Calculated properties

With HSE06, we obtain for tetragonal LaBiTh₂O₄ (P4/mmm) a calculated band gap of 0.81 eV.
Calculations on cubic V₄Tc₃Ni (Im3̄m) with r2SCAN yield a calculated band gap of 0.00 eV.
With r2SCAN, we obtain for Pd5InAs (P4/mmm) a calculated band gap of 0.00 eV.
Calculations on Sc2Os3Ge (R-3m) with r2SCAN yield a calculated band gap of 0.00 eV.